* HfSiO4 [I41/amd], Na on Si's site: DFT (r2SCAN) (remark: the spin is unsure) unpaired electron count at charge +3 0.0, unpaired electron count at charge +2 1, unpaired electron count at charge 0 1, unpaired electron count at charge -2 1, unpaired electron count at charge -3 0.0, local magnetic moment on the Na atom in charge state +2, within its PAW sphere 0.00 μ_B
* amorphous Ga-Zn oxide (Ga:Zn = 5:1), O atom (bonded to 3 Ga; 3.56 Å from the defect) at an O vacancy (charge +2; the missing O was bonded to 3 Ga; nearest metals Ga at 1.8 Å, Ga at 1.9 Å, Ga at 2.6 Å, Ga at 3.2 Å and Ga at 3.3 Å): HSE06 on r2SCAN geometries (remark: such values missed their lab check; a learned potential made the glass; includes a lasting rearrangement of the glass) C_Q(¹⁷O) 5.87 MHz
* Hf0.5Zr0.5O2 in space group Pca2₁ (No. 29), film constrained in plane to the (011) net of the polar phase, biaxially strained by +3%, own lowest-energy orientation, alloy modeled by one Hf16Zr16O64 SQS: DFT (PBEsol) (remark: not checked against measurements) shortest axis of the pseudocubic unit cell 5.046 angstrom, bpc (apc ≤ bpc ≤ cpc) 5.086 angstrom, longest pseudocubic lattice constant 5.400 angstrom
* amorphous InGaZnO4 of low density (5.24 g/cm³), Zn atom (neighbours O at 1.92, 1.92 and 1.96 Å; nearest metal Ga at 2.66 Å; 2.22 Å from the defect) at an O vacancy holding one H (charge 0; as H on metal; the missing O was bonded to 2 In and 2 Zn; nearest metals In at 2.0 Å, Zn at 2.2 Å, Zn at 2.2 Å, In at 2.2 Å and Ga at 2.7 Å): DFT (r2SCAN) (remark: a learned potential made the glass; it may ionize in a larger cell; this form is never the stable one in HSE06) site-projected s spin magnetisation (PAW sphere) 0.035 electrons, spin-up minus spin-down p occupancy of the atom's PAW sphere 0.039 electrons, on-site d spin population (PAW sphere) 0.035 electrons
* bare Pt(111), ordered monolayer of the carboxylic acid C12H24O2 (R-COOH → RCOO* + ½ H2, R = undecyl), 4.28 molecules per nm², 2 per cell: BEEF-vdW on rev-vdW-DF2 geometries (remark: this kind of calculation missed its lab check; such changes were mostly too negative) WF shift vs. uncoated substrate -1.82 eV
* Ti(0001) with a terrace Br coverage of 3.4 nm⁻², etch step *TiBr3 + *Br → TiBr4(g) (the Ti is an adatom, and takes Br from the terrace), 1.19 nm^2 surface supercell: transition-state theory on r2SCAN+rVV10 (remark: not checked against measurements; r2SCAN+rVV10's magnetism here may be an artefact; the products lie above the transition state; the saddle may be that of another motion) lg(k/s⁻¹) at 25 °C, reactant state an intermediate 5.6, lg(k/s⁻¹) at 250 °C, reactant state an intermediate 8.5, lg(k/s⁻¹) at 600 °C, reactant state an intermediate 10.0
* clean rutile TiO2 (110) surface, ordered monolayer of the alcohol C4H10O (R-OH → RO* + H*, R = butyl, H* on a surface anion), 5.23 molecules/nm², 2 per cell: BEEF-vdW on rev-vdW-DF2 geometries (remark: not checked against measurements; sensitive to the slab's thickness; not every molecule is bonded to the surface; protons moved, so the layer isn't quite the equation's product) energy of reaction per attached molecule starting from the unfunctionalised substrate and the gas (negative if downhill) -0.89 eV
* corundum (alumina), Pt substituting for Al (Pt_Al), charge +2, spin 1/2, about C1 symmetry, nucleus: O with 3 Al at 1.89 to 2.18 Å and 1 Pt at 1.90 Å, 1.9 Å from the atom with the most spin: r2SCAN on HSE06 geometries (remark: in a test radical the isotropic part was over 25% off the all-electron value) isotropic part of the ¹⁷O hyperfine tensor -36.9 MHz, ¹⁷O anisotropic hfi parameter (A∥ − a)/2 -45.1 MHz
* the gas-phase dissociative electron attachment e⁻ + Cr(CO)4(CNMe) → Cr(CO)4 + CNMe⁻ (as loosely held pieces), CNMe: methyl isocyanide: r2SCAN-D4//ωB97X-D3(BJ) (remark: not checked against measurements) 0 K thermochemical threshold energy 2.12 eV
* magnesium oxide (MgO), Ti-B pair (Ti_Mg–B_Mg), minimum-energy configuration at every charge state: DFT (r2SCAN) (remark: not checked against measurements) relaxation volume at charge +2, Fermi level at the top of the valence band 5.8 Å^3, relaxation volume of the defect with charge +2, electron chemical potential at the CBM 25.4 Å^3
* m-Hf0.5Zr0.5O2 (001) slab in vacuum (P21/c, 6 cation layers), planes alternating Hf and Zr, 2×1 in-plane supercell, unpassivated, 1 Sr substituting Hf plus 1 O vacancy per 53 Å² surface cell, dopants mid-film: r2SCAN+rVV10 (remark: not checked against measurements; its sign can depend on which middle layer the dopants took) dopant-induced change in the vacuum energy difference across the slab (surface with higher E_vac before doping minus the opposite surface) -0.57 eV
* gas-phase protolysis Ni(CH2CHCH2)Cp + (CH3)3CNH2 → Ni((CH3)3CNH)Cp + CH3CHCH2: ωB97X-D3(BJ) length of the newly formed Ni–N bond in the first product 1.80 angstrom, MBO of the newly formed Ni–N bond in product 1 1.03, charge on Ni in the first product from Hirshfeld population analysis 0.24 e, new H–C bond length in the second product 1.10 angstrom, MBO of the newly formed H–C bond in product 2 0.96